With PBE, we obtain for Al₂Cs₂S₃Br₂ in R32, rhombohedral a total magnetic moment per atom of 0.00 Bohr magnetons per atom. Calculations on Pb₃B₄O₆F₆ in P1, triclinic with PBEsol yield a total magnetic moment per atom of 0.00 Bohr magnetons per atom.